DFT results

Within PBEsol, the band of the bend of CH bonded to two C and Hf (mixed with the C-C stretch of CH bonded to two C and Hf; the 4th highest in wavenumber of 6 such; 4 modes per cell) at the reacting site after the step O-H* + HfCp2Me2 → O-Hf(C5H5)2Me* + CH4 on (101) surface of α-cristobalite SiO$_{2}$ with 4.9 Q³ silanols/nm² (1.6 nm² cell) (remark: such values missed their lab check in r2SCAN+rVV10; the product may have lower forms) is found to have a harmonic band position averaged over modes with intensities as weights of 1006 cm-1.